Calculated properties

Formula & Space group & Method & Remark & Result \\
\hline
MgRh4Zn2Al & P4/mmm & r2SCAN & - & second-order elastic constant C11 313 GPa; second-order elastic constant C12 99.0 GPa; second-order elastic constant C13 132 GPa; second-order elastic constant C33 266 GPa; second-order elastic constant C44 106 GPa; second-order elastic constant C66 71.2 GPa \\
Ti2NbPt & Ama2 & r2SCAN & - & second-order elastic constant C44 113 GPa; second-order elastic constant C55 78.0 GPa; second-order elastic constant C66 79.8 GPa \\
Ho5S7 & C2/m & r2SCAN & - & second-order elastic constant C11 138 GPa; second-order elastic constant C12 57.2 GPa; second-order elastic constant C13 61.5 GPa; second-order elastic constant C22 166 GPa; second-order elastic constant C23 46.9 GPa; second-order elastic constant C33 141 GPa \\
Bi2OS2 & Ibam & r2SCAN+rVV10 & - & second-order elastic constant C44 15.2 GPa; second-order elastic constant C55 13.8 GPa; second-order elastic constant C66 9.5 GPa \\
CaFeSbO5 & C2/c & r2SCAN+U & elastically unstable & second-order elastic constant C44 1.9 GPa; second-order elastic constant C55 75.2 GPa; second-order elastic constant C66 -20.2 GPa; second-order elastic constant C15 52.8 GPa; second-order elastic constant C25 9.4 GPa; second-order elastic constant C35 -5.3 GPa \\
C26H28O2S4 & P-1 & r2SCAN+rVV10 & - & second-order elastic constant C11 22.7 GPa; second-order elastic constant C12 10.6 GPa; second-order elastic constant C13 13.5 GPa; second-order elastic constant C22 25.9 GPa; second-order elastic constant C23 8.3 GPa; second-order elastic constant C33 19.6 GPa \\
Y3Mg5 & Cmmm & r2SCAN & - & second-order elastic constant C11 56.5 GPa; second-order elastic constant C12 34.2 GPa; second-order elastic constant C13 36.1 GPa; second-order elastic constant C22 90.3 GPa; second-order elastic constant C23 4.7 GPa; second-order elastic constant C33 85.6 GPa \\
manganese metavanadate & C2/m & r2SCAN+U & - & second-order elastic constant C11 59.5 GPa; second-order elastic constant C12 10.7 GPa; second-order elastic constant C13 20.2 GPa; second-order elastic constant C22 177 GPa; second-order elastic constant C23 60.2 GPa; second-order elastic constant C33 92.8 GPa \\
Ba4PdP2 & I-42d & r2SCAN+rVV10 & - & second-order elastic constant C11 72.3 GPa; second-order elastic constant C12 16.0 GPa; second-order elastic constant C13 15.9 GPa; second-order elastic constant C33 66.7 GPa; second-order elastic constant C44 15.6 GPa; second-order elastic constant C66 13.6 GPa \\
Ca2Pt2Si & C2/c & r2SCAN & - & second-order elastic constant C11 174 GPa; second-order elastic constant C12 68.5 GPa; second-order elastic constant C13 70.0 GPa; second-order elastic constant C22 113 GPa; second-order elastic constant C23 55.5 GPa; second-order elastic constant C33 147 GPa \\
C10H14CdN4O4 & P-1 & r2SCAN+rVV10 & - & second-order elastic constant C44 1.8 GPa; second-order elastic constant C55 10.6 GPa; second-order elastic constant C66 10.3 GPa; second-order elastic constant C14 -1.5 GPa; second-order elastic constant C15 -2.7 GPa; second-order elastic constant C16 2.3 GPa \\
Zn2NI & Pnma & r2SCAN & - & second-order elastic constant C44 24.4 GPa; second-order elastic constant C55 39.0 GPa; second-order elastic constant C66 15.1 GPa \\
C8H20NiO8 & P-1 & r2SCAN+rVV10 & - & second-order elastic constant C11 43.8 GPa; second-order elastic constant C12 22.8 GPa; second-order elastic constant C13 24.4 GPa; second-order elastic constant C22 50.8 GPa; second-order elastic constant C23 32.0 GPa; second-order elastic constant C33 54.6 GPa \\
K2Pt(CN)4Cl2 & P21/c & r2SCAN & - & second-order elastic constant C46 -0.1 GPa \\
HfCoBN & P4/nmm & r2SCAN & - & second-order elastic constant C11 415 GPa; second-order elastic constant C12 196 GPa; second-order elastic constant C13 190 GPa; second-order elastic constant C33 516 GPa; second-order elastic constant C44 161 GPa; second-order elastic constant C66 178 GPa \\
VPd3 & P63/mmc & r2SCAN & - & second-order elastic constant C11 291 GPa; second-order elastic constant C12 156 GPa; second-order elastic constant C13 117 GPa; second-order elastic constant C33 313 GPa; second-order elastic constant C44 43.2 GPa \\